First-principles data

According to RPBE+D3, trigonal CdCuO2 (P3m1) has an electronic density of states near the Fermi level (within about 0.2 eV) of 0.596 states/eV per atom, a DOS spin polarization near E_F of -35.78 % and a largest atomic spin magnetic moment of 0.496 Bohr magnetons.